We ran r2SCAN meta-GGA on Cu<sub>2</sub>IrMg<sub>3</sub>(10-10) [P-3m1] (3.8 Å thick film) and found that its surface energy γ is 1.2 J/m2.
We ran r2SCAN meta-GGA on substitutional Sb on the Mg site in MgBaSiS<sub>4</sub> [P2<sub>1</sub>/m] (site fraction 1/4) and found that its net μ<sub>spin</sub> per cell is 1 μ_B and its largest local spin magnetic moment μ<sub>spin</sub> is 0.360 μ_B.
When the (10-10) surface of Be3N2 [P63/mmc] (7.4 Å film) is calculated with HSE06 hybrid DFT, the average nearest-neighbor distance is 1.646 angstrom, the height difference between the highest and lowest nuclei in the film is 6.415 angstrom and the shortest nearest-neighbor distance is 1.527 angstrom.
When a (10-10) film of Zr8NO2 (about 12 Å thick (on the ordered crystal's own axes), with C for the outermost O) is calculated with HSE06 hybrid DFT, the WF is 3.5 eV.
We ran HSE06 hybrid DFT on neutral interstitial Pd in PdK<sub>2</sub>F<sub>6</sub> [P-3m1] (27-atom supercell, referenced to the pure elements) (remark: doubtful: it includes the strain energy of another functional's geometry) and found that its E<sub>form</sub> is 1.6 eV.
We ran MACE-MPA-0 (machine-learned potential) on a neutral vacancy on the Ti sublattice (site 3 of 3) in Ti<sub>5</sub>W<sub>3</sub>Si<sub>8</sub> [Pmm2] (32-atom supercell, referenced to the pure elements) and found that its E<sub>form</sub> is 2.3 eV.
When ZrMg<sub>14</sub>Ca [P-6m2] is calculated with DFT-LDA, the D(E) averaged from about 0.4 eV below to about 0.4 eV above E<sub>F</sub> is 0.551 states/eV per atom.
We ran evGW0@r²SCAN on substitutional Pt on the Cu site in GaCuMg<sub>2</sub>S<sub>4</sub> [I-42m] (site fraction 1/5) (remark: doubtful) and found that its computed largest energy gap near the Fermi level is 1.701 eV.
When Zn<sub>2</sub>Pd<sub>3</sub>NiLa<sub>4</sub> [Cm] is calculated with HSE06 hybrid DFT, the ΔH<sub>f</sub> is -0.7 eV atom⁻¹.
When TiZr<sub>4</sub>HfN<sub>6</sub> [P3m1] is calculated with HSE06 hybrid DFT, the D(E) averaged from about 0.4 eV below to about 0.4 eV above E<sub>F</sub> is 0.286 states/eV per atom.
We ran GGA-PBEsol on Pd<sub>2</sub>ScLu [Immm] and found that its atomic volume is 18 Å3/atom.
We ran GGA-PBEsol on Sr2Au3Al6 [P-62m] and found that its lowest zone-centre optic mode frequency (negative when imaginary) is 65.44 1/cm.
When HfZnN<sub>2</sub> [I-42d] is calculated with GGA-PBEsol, the VRH shear modulus G is 48.63 GPa, the Young's modulus E in the Hill approximation is 132.0 GPa, the C11 is 183.0 GPa, the C12 is 131.1 GPa and the C13 is 136.5 GPa.
When Bi<sub>2</sub>AsTe(10-10) [R-3m] (6.5 Å thick film) is calculated with DFT-LDA, the WF is 4.4 eV.
When Ti<sub>2</sub>HfZr<sub>3</sub>GeSi<sub>2</sub> [Amm2] is calculated with r2SCAN meta-GGA, the crystal density is 6.805 g cm⁻³, the average nearest-neighbor distance is 2.694 angstrom, the lattice constant a is 3.718 angstrom, the b-axis lattice constant is 12.34 angstrom, the c is 7.197 angstrom and the average bond length from Ti to its 12 closest atoms is 2.963 angstrom.
When Hf<sub>3</sub>Si(110) [I-4] (7.6 Å thick film) is calculated with r2SCAN meta-GGA, the average nearest-neighbor distance is 2.724 angstrom, the height difference between the highest and lowest nuclei in the film is 5.699 angstrom and the shortest nearest-neighbor distance is 2.639 angstrom.
We ran HSE06 hybrid DFT on ScLa<sub>2</sub>Te<sub>2</sub>S<sub>2</sub> [I4/mmm] and found that its D(E) averaged from about 0.4 eV below to about 0.4 eV above E<sub>F</sub> is 0.462 states/eV per atom.
When NbK<sub>3</sub>O<sub>2</sub>S<sub>2</sub>(110) [Fmm2] (6.9 Å thick film) is calculated with HISS, the E<sub>vac</sub> − E<sub>VBM</sub> is 6.2 eV.
When substitutional Co on the Al site in AlLiTe<sub>2</sub> [I-42d] (site fraction 1/10) is calculated with HSE06 hybrid DFT, the computed occupied-unoccupied gap is 1.192 eV, the net μ<sub>spin</sub> per cell is 4 μ_B and the largest local spin magnetic moment μ<sub>spin</sub> is 2.544 μ_B.
When substitutional Ag on the Pt site in InPt<sub>2</sub>Mg [P4/mmm] (site fraction 1/16) is calculated with r2SCAN meta-GGA, the lattice constant a is 4.211 angstrom, the c is 3.754 angstrom, the ⟨d<sub>NN</sub>⟩ (dopant site, 12-fold coordination) is 2.897 angstrom and the change in cell volume per atom is 0.837 %.
We ran r²SCAN+SOC on Al<sub>2</sub>Pt<sub>3</sub>Ca [P6/mmm] and found that its D(E) averaged from about 0.4 eV below to about 0.4 eV above E<sub>F</sub> is 0.284 states/eV per atom.
When ZrSc<sub>3</sub>(11-20) [P-6m2] (4.9 Å thick film) is calculated with r²SCAN+SOC (remark: doubtful: it includes the strain energy of another functional's geometry), the surface energy γ is 1.4 J/m2.
We ran r²SCAN+rVV10+SOC on Y substituting for Ti in B11 TiAu [P4/nmm] (1 in 16) (remark: doubtful: it includes the strain energy of another functional's geometry) and found that its substitution energy is 0.7 eV.
We ran HSE06 hybrid DFT on Pb<sub>3</sub>MgS<sub>3</sub>Se [Amm2] and found that its atomic volume is 25 Å3/atom.